Calculated properties

Nb1 W6 (C2/m, no. 12), biaxially strained by +3% in the (001) plane by LAK -> density of states within about 0.2 eV of the Fermi level 0.326 states/eV per atom
Ba2 Fe1 Nb1 O6 (P4/mmm, no. 123) by PBE -> density of states within about 0.2 eV of the Fermi level 0.256 states/eV per atom, spin polarisation near the Fermi level -44.87 %, largest spin moment on one atom 3.347 μB
Fe1 Mn1 Ni1 Pt1 (Pmmm, no. 47) by SCAN (remark: not the ground state) -> density of states within about 0.2 eV of the Fermi level 0.817 states/eV per atom, mean Fermi velocity 3.769 10⁵ m/s, spin polarisation near the Fermi level -49.25 %, largest spin moment on one atom 3.559 μB
Co1 W5 (Cmmm, no. 65), at a pressure of 7.5 GPa by PBE -> density of states within about 0.2 eV of the Fermi level 0.878 states/eV per atom, spin polarisation near the Fermi level -18.09 %, largest spin moment on one atom 1.220 μB
antiperovskite Sc3AlC by WC -> density of states within about 0.2 eV of the Fermi level 0.226 states/eV per atom
Cr1 Hf1 N3 Ti1 (Imm2, no. 44) by BLYP -> density of states within about 0.2 eV of the Fermi level 0.369 states/eV per atom, spin polarisation near the Fermi level -21.69 %, largest spin moment on one atom 2.142 μB
SrCeNiO4 (I4mm) by rVV10 (remark: doubtful) -> density of states within about 0.2 eV of the Fermi level 0.625 states/eV per atom, spin polarisation near the Fermi level 50.26 %
La1 Nb1 Se4 (P-4m2, no. 115) by PBEsol -> density of states within about 0.2 eV of the Fermi level 0.290 states/eV per atom
Ga1 Li3 (Fm-3m, no. 225), uniaxial [111] strain of +1%, laterally clamped by LDA -> density of states within about 0.2 eV of the Fermi level 0.410 states/eV per atom, mean Fermi velocity 7.884 10⁵ m/s
Co1 Mn1 S1 (F-43m, no. 216), at a pressure of 6 GPa by RPBE -> density of states within about 0.2 eV of the Fermi level 0.608 states/eV per atom, mean Fermi velocity 2.532 10⁵ m/s, spin polarisation near the Fermi level 99.95 %, largest spin moment on one atom 3.236 μB
Ta2VC2Si (I4mm), on the lattice of Ta2NbC2Si by PBEsol -> density of states within about 0.2 eV of the Fermi level 0.397 states/eV per atom, Drude plasma energy (mean over directions) 2.394 eV, Drude plasma energy (in the basal plane) 2.875 eV, resistivity times mean free path, ρλ (mean over directions) 27.98 10⁻¹⁶ Ω m², resistivity times mean free path, ρλ (in the basal plane) 19.64 10⁻¹⁶ Ω m²
C1 Ge2 Nb1 Si2 (P3m1, no. 156), same cell size and shape as ZrSi2CGe2 by PBEsol -> density of states within about 0.2 eV of the Fermi level 0.418 states/eV per atom
HfNbCSi (R3m) by LAK -> density of states within about 0.2 eV of the Fermi level 0.669 states/eV per atom, mean Fermi velocity 3.646 10⁵ m/s
Sn4C3Ge (R3m) by r2SCAN+rVV10 -> density of states within about 0.2 eV of the Fermi level 0.141 states/eV per atom
Sn4ZnSe5 (I4/mmm), at 3 GPa by r2SCAN -> density of states within about 0.2 eV of the Fermi level 0.082 states/eV per atom
LiIn (R-3m) by PBEsol -> density of states within about 0.2 eV of the Fermi level 0.456 states/eV per atom, mean Fermi velocity 9.258 10⁵ m/s